Calculated properties

DFT (r2SCAN) predicts that a sheet of Bi2O2ClBr has an E_vac − E_CBM of 4.7 eV.